Simulation summary

## cubic lead titanate [Pm-3m, #221], started as Pm-3m
LDA (VWN) results
remark: doubtful: it includes the strain energy of another functional's geometry
energy relative to the I4/m phase: -15.35 meV/atom